Simulation summary

PBEsol gives tetragonal IrCo$_{14}$Ni (P4/mmm) a DOS near E$_F$ (about ±0.4 eV) of 1.221 states/eV per atom, a spin polarization P close to the Fermi level of -48.35 % and a maximum atom-resolved spin moment of 1.768 μ_B.
HSE06 gives a neutral platinum antisite on the tin site (PtSn) (6-fold site) in rhombohedral Pt$_2$AgSn$_4$ (R$\bar{3}$m) (supercell size: 28 atoms, reference: pure elements) (remark: doubtful: it includes the strain energy of another functional's geometry) a defect formation enthalpy ΔH$_f$ of 0.8 eV.
SevenNet-0 (machine-learned potential) predicts that tetragonal CaY$_2$O$_2$ (I4/mmm) (remark: doubtful: it relaxed to a cell whose proportions differ from the given one's by over 8%) has an elastic stiffness c44 of 12.04 GPa, a ν (Hill average) of 0.350, a polycrystalline longitudinal elastic wave velocity v$_l$ of 4.413 km/s, an isotropic aggregate V$_S$ of 2.122 km/s and a θ$_D$^el of 244.2 K.
PBEsol gives a neutral fluorine vacancy (VF) in tetragonal Tl$_2$TiFCl$_4$ (P4/mmm) (32-atom host supercell) a DOS near E$_F$ (about ±0.4 eV) of 0.425 states/eV per atom, a spin polarization P close to the Fermi level of 97.21 %, a total magnetic moment per cell of 5 μ_B and a maximum atom-resolved spin moment of 0.939 μ_B.
PBEsol gives Mg4GaSn (P4/mmm) a DOS near E$_F$ (about ±0.4 eV) of 0.339 states/eV per atom, an arithmetic mean of the Voigt and Reuss shear moduli of 25.39 GPa, a modulus of elasticity (Hill average) of 63.87 GPa, an elastic stiffness c11 of 77.65 GPa, an elastic stiffness c12 of 23.32 GPa and an elastic stiffness c13 of 29.56 GPa.
PET-OMAD-S (machine-learned potential) predicts that BaCaAg2As2 (P-3m1) has an elastic stiffness c44 of 29.39 GPa and a ν (Hill average) of 0.248.
PBEsol gives a neutral indium vacancy (VIn) (site 1 of 2) in tetragonal Ti$_{12}$AgIn$_3$ (P4/mmm) (supercell size: 32 atoms, reference: pure elements) a defect formation enthalpy ΔH$_f$ of 3.6 eV.
r2SCAN+rVV10 gives substitutional nitrogen on the oxygen site (NO) (3-fold site) in orthorhombic PdAgO$_3$ (Cmmm) (substitution level 1/18) a DOS near E$_F$ (about ±0.4 eV) of 0.349 states/eV per atom.